{"compound": "YLaSi₂O₇", "space_group": "C2", "method": "DFT (PBEsol)", "effective mass of electrons [mₑ]": 0.55}